When MnCu2Zn6 [C2/m, No. 12] is calculated with r²SCAN (remark: not the ground state), the electronic DOS in a window of about ±0.2 eV centered on the Fermi energy is 0.329 states/eV per atom, the DOS spin polarization near E_F is -27.99 %, the G_VRH is 33.42 GPa, the modulus of elasticity (Hill average) is 90.91 GPa, the max. atomic spin moment m_s is 3.861 Bohr magnetons and the Hill-averaged Poisson ratio is 0.360.
When MgZr(110) [P4/nmm, No. 129] (10.8 Å thick) is calculated with GGA-PBEsol, the electronic DOS in a window of about ±0.2 eV centered on the Fermi energy is 1.084 states/eV per atom.